aqueous cleavage of the Si-N bond of Si(NHSiH3)2F-NHSiH3 (a cluster model of silicon nitride) by HO2⁻ (keeping its O-O bond), 1 M etchant, 3 more waters treated explicitly, associative channel by r²SCAN-D4/SMD//B3LYP-D4 (remark: this method missed its lab check; in ωB97M-V/SMD it lies below a neighboring minimum, so is no barrier from that side) -> ΔG of TS2 vs. separated reactants (H transfer, 25 °C) 6.0 kJ mol⁻¹
intralayer Ga interstitial in free-standing monolayer GaSe by rev-vdW-DF2 (remark: the same atoms are lower as another defect; not checked against measurements) -> formation energy for q = 0 with μ_Ga = E(bulk Ga) 2.41 eV, formation energy of the neutral defect under Ga-rich conditions 2.41 eV, formation energy of the neutral defect under Se-rich conditions 3.47 eV
methylated a-SiO2 representing SiOCH, with surface densities of 2.8 nm⁻² for Si-CH3 and 1.4 nm⁻² for OH, bis(ethylcyclopentadienyl)ruthenium adsorbed on a full inhibitor layer of (dimethylamino)dimethyl(3,3,3-trifluoropropyl)silane (bound by SiMe2(C2H4CF3)(NMe2) + H* → SiC5H10F3* + C2H7N; 0.7 per nm²), A = 1.45 nm² per cell by r²SCAN+rVV10 (remark: one patch of a glass that a learned potential made; the slab may have a lower form) -> closest-contact distance r_min from adsorbate H to surface H 2.17 angstrom, vertical position of the precursor's Ru atom relative to the topmost non-hydrogen atom of the unperturbed layer, positive above 0.3 angstrom, net charge of the adsorbed molecule by Bader charge analysis 0.01 e
a free-standing (001) film of 3 cation layers cut from polar orthorhombic (Pca21) Hf0.5Zr0.5O2, polar axis c, Hf and Zr in alternate planes, with 1 × (OH⁻ added on the positive face and H⁺ added on the negative face) per 26 Å² cell by r²SCAN+rVV10 (remark: not checked against measurements) -> distance between cation planes 1 and 2, counting from the positively polarised side 2.448 angstrom, distance between cation planes 2 and 3, counting from the positively polarised side 2.477 angstrom
m-ZrO2 (P21/c), epitaxial constraint: polar phase (111), biaxial strain -1%, orientation chosen by lowest energy for this phase by r²SCAN+rVV10 (remark: the monoclinic phase is strongly distorted) -> Zr effective coordination number 6.3, d_mean(Zr), bond length 2.129 angstrom, O effective coordination number 3.2, d_mean(O), bond length 2.133 angstrom
interstitial Ru in amorphous Si3N4, charge state q = +3, lowest-energy site per supercell, averaged over supercells by DFT (r2SCAN) (remark: this method missed its lab check; a learned potential made the glass; the guest binds to a flaw of the glass in some cells) -> NN distance around Ru 2.00 angstrom
C in Fd-3m, Cl on C's site, charge -1, 2 unpaired electrons by hybrid DFT (HSE06) (remark: from a small supercell, whose images affect the defect strongly) -> interatomic separation r(Cl-C) for the 2 C atoms closest to Cl 1.71 angstrom, stretching force constant between chlorine and each of its 2 nearest carbon atoms 8.1 eV/Å², interatomic distance r(Cl–C) to the 3rd through 4th closest C atoms 2.06 angstrom, Cl–C bond-stretching force constant k (3rd–4th closest C atoms) 10.3 eV/Å²
the aqueous oxidation of the Si-H bond of Si(OSiH3)3-H (a cluster model of silicon's native oxide) by HO2⁻, 3 further explicit waters, etchant at 1 mol/L, multistep oxidation by DLPNO-CCSD(T)/CBS//B3LYP-D4 plus ωB97M-V/SMD solvation (remark: this method missed its lab check) -> Gibbs energy change ΔG for forming the prereaction complex from the separated reactants at 25 °C 29.9 kJ mol⁻¹, G_rel of the 1st TS (forming Si–O bond, 25 °C, zero at separated reactants) 35.2 kJ mol⁻¹, ΔG(separated reactants → intermediate adduct) at 25 °C 4.7 kJ mol⁻¹, second transition-state free energy at 25 °C for oxygen–hydrogen bond formation with hydrogen transfer and cleavage of the Si–H and O–O bonds, referenced to infinitely separated reactants 53.5 kJ mol⁻¹, Gibbs free energy change from the separated reactants to the product complex at 25 °C -468.9 kJ mol⁻¹
molybdenum nitride Mo2N in I4_1/amd, Mn_i by DFT (r2SCAN) -> Bader charge on Mn -0.20 e, magnetic moment on the Mn atom 0.0 μ_B, V_rel 15.0 Å3, nearest Mn–N separation 2.03 angstrom, nearest Mn–Mo separation 2.13 angstrom
substrate-free film of 3 cation planes cut parallel to (110) from a halite-type GaN crystal (Fm-3m), before adsorption by LDA on r²SCAN+rVV10 geometries (remark: not checked against measurements; unsure, as the film's gap is nearly or fully closed in r2SCAN+rVV10) -> surface formation energy (mean of both faces) 2.43 J/m², E − E_bulk(wurtzite, P63mc) 2144.9 meV per cation, absolute vacuum-level difference between the two surfaces 0.00 eV
OSG (SiCOH) with one methyl group per three Si atoms (modeled as Si30C10O55H30), reaction Si-CH3 + HF → Si-F + CH4 of one molecule with one Si-CH3 bond, for one 1.83 Å Si–C bond selected for low product energy, attacked Si coordinated by 3 O and 1 C, leaving C by 3 H and 1 Si, at 110°, 111° and 112° to the breaking bond by r²SCAN+rVV10 (remark: barely checked against measurements; the glass is a bond-switching model; probably about 0.2 eV too low, to judge by coupled cluster on molecules) -> TS energy (relative to the isolated molecule and bare glass) 1.24 eV, ΔE‡ relative to the molecule's lowest minimum beside the bond 1.38 eV
I adsorbed atomically on IrSi(011) with Si termination (axes b < a < c) by rev-vdW-DF2 (remark: this method missed its lab check) -> ΔE_ads (negative for stable adsorption) -2.56 eV, formation energy relative to HI(g) and H2(g) -1.43 eV
elementary step N2H4* → NH2NH* + H* on Cl-covered Mo(110) with 8.9 preadsorbed Cl atoms per nm², in-plane cell area 1.12 nm² by optB88-vdW//rev-vdW-DF2 (remark: the same calculation in rev-vdW-DF2 missed its lab check on clean surfaces' barriers; the layer rearranges into a higher form than its reference, and a lower one may exist; the barrier may be too high, as the path starts above the reactants' lowest state) -> energy barrier for the surface reaction from the adsorbed initial state 1.16 eV, reverse activation barrier from the separately adsorbed products 1.54 eV
amorphous InGaZnO4 of low density (5.24 g/cm³), Zn atom (bonded to 4 O; 3.40 Å from the defect) at an O vacancy (charge +2; the missing O was bonded to 1 In, 1 Ga and 1 Zn; nearest metals In at 2.6 Å, Zn at 2.9 Å and Zn at 3.4 Å) by HSE06 on r²SCAN geometries (remark: such values missed their lab check; a learned potential made the glass; includes a lasting rearrangement of the glass) -> C_Q (e²qQ/h) of ⁶⁷Zn -20.0 MHz
neutral Cr atom interacting with a neutral Sb atom in vacuum, lowest state found, referenced to the free atoms by scalar-relativistic r²SCAN (remark: not checked against measurements) -> interaction energy at a separation of 2.2 Å -1.014 eV, interaction energy at a separation of 2.4 Å -1.595 eV
Ge(100)-(2×1), with one Cl on each dimer atom, etch step (*Ge)2(*GeCl)GeCl + HF(g) → (*Ge)2GeClF + *GeHCl (HF breaking the Ge-Ge dimer bond), 1.28 nm² cell by HSE06-D3(BJ)//r²SCAN+rVV10 (remark: its k-points omit Γ, so the gap may be too wide) -> computed pre-reaction bandgap of the thin slab with surface states 1.69 eV, pre-reaction highest occupied energy level of the slab with respect to vacuum -6.67 eV, lowest unoccupied level of the slab relative to the vacuum level before reaction -4.98 eV, computed HOMO–LUMO gap of the thin slab at the transition state, including surface states 1.60 eV, computed band gap of the thin slab with adsorbed products, including surface states 1.72 eV
metathesis reaction Al(CH3)2Cl + SiH2Cl2 → AlH(CH3)Cl + SiHCl2CH3 in the gas phase by transition-state theory with Eckart tunneling on ωB97M-V//ωB97X-D3(BJ) (remark: not checked against measurements) -> base-10 logarithm of the high-pressure-limit probability of reaction per collision at 100 °C -18.2, base-10 logarithm of the high-pressure-limit probability of reaction per collision at 200 °C -15.7, base-10 logarithm of the high-pressure-limit probability of reaction per collision at 300 °C -14.1, base-10 logarithm of the high-pressure-limit probability of reaction per collision at 400 °C -12.9
amorphous HfO2 film surface with an areal OH density of 6.7/nm², reaction Ru(tmm)(CO)3 → Ru(tmm)(CO)2* + CO (Ru(tmm)(CO)3 = tricarbonyl(trimethylenemethane)ruthenium) at a full inhibitor layer of aniline (bound by aniline + OH* → C6H6N* + H2O; 4.2 per nm²), less one molecule per cell,, A = 1.19 nm² per cell by r²SCAN+rVV10 (remark: not checked against measurements; one patch of a glass that a learned potential made) -> overall energy change of reaction from isolated reactants to isolated products 1.61 eV
rutile TiO2 with 1 Ti replaced by Al and 1 O by F in a supercell of 8 formula units, most energetically favorable configuration examined, (001) film with -2% biaxial misfit strain, symmetry Cm by DFT-LDA (remark: not checked against measurements) -> energy of the strained cell relative to the stress-free cell 28.2 meV per formula unit, ½(σ_11 + σ_22) in the film plane (positive when tensile) -7.8 GPa
molybdenum silicide MoSi2, (3 2 -1) facet, C11b structure, unreconstructed, vicinal to (110), third lowest-energy edge termination in PBEsol at midway chemical potentials, whose least coordinated atom is Mo with 5 neighbours, with 1 fewer Si atom per period than the crystal and its terraces would have by DFT (PBEsol) (remark: not checked against measurements) -> work function 3.89 eV
SiBrCH3 on the (110) surface of tungsten by optB88-vdW//rev-vdW-DF2 (remark: the same calculation in rev-vdW-DF2 missed its lab check; some starts fell apart, so it may be short-lived) -> energy of formation from CH4(g), SiH4(g), HBr(g) and H2(g) 0.39 eV
gaseous Te(OH)⁺, triplet, cation of: hydroxotellurium by ωB97X-D3(BJ) -> harmonic normal-mode frequency no. 1 of 3 counted from the lowest 735 cm-1, harmonic normal-mode frequency no. 2 of 3 counted from the lowest 854 cm-1, harmonic normal-mode frequency no. 3 of 3 counted from the lowest 3753 cm-1
Cu in Fm-3m, solute Sn on the (111) surface, unreconstructed, with the A step (close-packed, with a square microfacet), on the vicinal (557) surface with terraces 12.4 Å wide, one Sn per 7.6 Å of step, with Sn in place of a top-layer Cu atom at the step's foot by DFT (PBEsol) -> z − z(unrelaxed step edge) -1.53 angstrom, lateral position relative to the bulk-terminated step edge (lower-terrace side positive) 1.64 angstrom, nearest Sn–Cu separation 2.52 angstrom
the gas-phase dissociative ionization e⁻ + Au(CO) → Au⁺ + CO + 2 e⁻ by r²SCAN-D4//ωB97X-D3(BJ) (remark: not checked against measurements) -> thermochemical threshold at 0 K 10.69 eV
clean p(2×2)-reconstructed Si(100) surface with asymmetric dimers, band of the Si-O stretch of O bonded to Mo and Si (mixed with the Mo-O stretch of O bonded to Mo and Si; one mode per cell) at the reacting site after the step MoO2Cl2 → MoO2Cl* + Cl*, in-plane cell area of 1.2 nm² by rev-vdW-DF2 (remark: the product may have lower forms) -> average interatomic distance in the bonds that stretch 1.698 angstrom
a-In–Ga–Zn–O with cation ratio In:Ga:Zn = 3:2:1, Ga atom (bonded to 6 O at 1.94 to 2.06 Å), pristine, quenched model 2 by DFT (r2SCAN) (remark: such values missed their lab check; a learned potential made the glass) -> ⁷¹Ga quadrupole coupling constant (C_Q) 7.0 MHz, EFG asymmetry parameter η 0.79
neutral Ni atom interacting with a neutral Zr atom in vacuum, lowest state found, referenced to the free atoms by scalar-relativistic ωB97M-V (remark: not checked against measurements) -> interaction energy at a separation of 1.2 Å 37.16 eV, interaction energy at a separation of 1.3 Å 21.60 eV, interaction energy at a separation of 1.4 Å 12.13 eV, interaction energy at a separation of 1.5 Å 6.350 eV, interaction energy at a separation of 1.6 Å 2.903 eV, interaction energy at a separation of 1.8 Å -0.325 eV
monoclinic Ga2O3 (β phase, C2/m) with a substitutional H density of 9.5×10²⁰/cm³ (1.67% of the O lattice sites), periodic supercell, dopant charge state q = 0, site next to 3 Ga (1 on tetrahedral sites), undoped r2SCAN cell parameters, site point group m, SOC not included by DFT (r2SCAN) (remark: the same calculation in HSE06 missed its lab check; another form is close in energy, and other methods may prefer it) -> rigid-band blue shift of the absorption edge of the undoped host at the same electron density 1.048 eV, optical mass m_opt of the unperturbed host bands filled to the same electron concentration 0.426 mₑ, unscreened Drude plasma frequency of the pure host with equivalent rigid-band electron doping 1.76 eV
Si substituting for Co at the coincidence interface of Si-terminated CoSi2(111) with Ta-terminated WC-type TaN(0001), 1 antisite/0.86 nm², 7:12 surface-cell match, twist angle 10.9°, strain in TaN of -2.2% and -2.2% by DFT (r2SCAN) (remark: not checked against measurements; an idealized interface, with no sites tried inside the TaN) -> solute segregation energy to the energetically preferred site from a substitutional site in bulk CoSi2 (negative if bound) -0.36 eV
Si–N bond-breaking reaction of water, assisted by H3PO4, with the Si(OH)-NH corner unit of a silicon nitride model cage (Si4(NH)6, remaining corners bearing H) in aqueous medium, +3 explicit H2O, 1 M etchant, associative route, 2nd alternative to the lowest route found by ωB97M-V/C-PCM//B3LYP-D4 (remark: this method missed its lab check; the vibrations don't confirm a saddle; ωB97M-V's Si-N barriers are far below those from measured etch rates) -> Gibbs energy of activation at 25 °C taken as the largest increase from the reactants or any preceding minimum 73.5 kJ mol⁻¹
a-In–Ga–Zn–O with cation ratio In:Ga:Zn = 1:1:2, Zn atom (bonded to 4 O at 1.92 to 2.07 Å), pristine, quenched model 5 by r²SCAN with semicore states (remark: such values missed their lab check; a learned potential made the glass) -> C_Q (e²qQ/h) of ⁶⁷Zn -21.2 MHz
bare rutile TiO2(110), etch step *Ti + *OH + HBr(g) → *Ti-Br + H2O(g) (HBr turning OH into H2O; once the site has reacted with 1 HBr), 1.15 nm² cell by rev-vdW-DF2//r²SCAN+rVV10 (remark: not checked against measurements; sensitive to the slab's thickness) -> ΔE_r from isolated reactants to desorbed products 0.59 eV, E_rxn at the best site found, isolated reactants to isolated products 0.32 eV, energy of reaction from the isolated reactants to the adsorbed products, without desorption -1.08 eV